MACE-MPA-0 (machine-learned potential) run on orthorhombic Fe₃Rh₂PdNi₆ in Pmm2, #25 finished: V/N = 12.3 Å³ per atom
HSE06+D3 run on orthorhombic CTe₂ (carbon ditelluride) in Pbcn, #60, (001)-plane biaxial strain: +2.4% finished: V/N = 39.9 Å³ per atom
OFR2 run on orthorhombic Ni₅Ag₃ in Pmm2, #25 finished: near-Fermi-level density of states (DOS, window half-width ≈ 0.2 eV) = 1.081 states/eV per atom, spin polarization near the Fermi level = -62.98 %, maximum atom-resolved spin moment = 0.631 μB
r2SCAN meta-GGA run on monoclinic W₄BC in P2/c, #13, biaxially strained by +1.5% in the (100) plane, cell otherwise fixed finished: mean nearest-neighbor separation = 2.143 Å, smallest first-neighbour distance of tungsten = 2.124 Å, longest W bond length in the first coordination shell = 2.191 Å
HSE06 hybrid DFT run on tetragonal Cu₂HgSiS₄ in I4̄2m, #121, under 8 GPa finished: me* = 0.24 m0
r2SCAN meta-GGA run on tetragonal RuRhNi₂Cu₈ in I4/mmm, #139 (remark: doubtful) finished: total magnetic moment per atom = 0.20 Bohr magnetons per atom
DFT (PBEsol) run on tetragonal CaCoNiSi₂ in I4̄m2, #119, lattice parameters set to CaCoNiGe₂ values finished: near-Fermi-level density of states (DOS, window half-width ≈ 0.2 eV) = 0.692 states/eV per atom, spin polarization near the Fermi level = -2.35 %, maximum atom-resolved spin moment = 0.419 μB, magnetocrystalline anisotropy per atom (positive favours an easy axis over an easy plane) = -0.001 meV per atom, magnetocrystalline anisotropy energy density (positive for an easy axis) = -0.008 MJ/m³, orbital moment of the most magnetic element = 0.029 μB
r2SCAN meta-GGA run on trigonal Mg₅ZnSTe₅ in P3m1, #156 finished: hole effective mass mh* harmonically averaged over directions = 0.451 m0
N12 run on ZrTiCo2 in Fm-3m, -0.8% biaxial strain in the (111) plane finished: total magnetic moment per atom = 0.25 Bohr magnetons per atom
WC run on orthorhombic Co₅Ni₃ in Cmmm, #65 finished: total magnetic moment per atom = 1.28 Bohr magnetons per atom
DFT (PBEsol) run on tetragonal MgAg₅Al₄ in P4/mmm, #123 finished: volumetric mass density = 6.759 g/cm3, mean nearest-neighbor separation = 2.776 Å, lattice constant a = 3.370 Å, unit-cell edge length c = 14.53 Å, mean first-shell distance at the Ag site = 2.939 Å
PET-OMAD-S (machine-learned potential) run on Ta4Re in I4/m, at 5 GPa finished: V/N = 16.6 Å³ per atom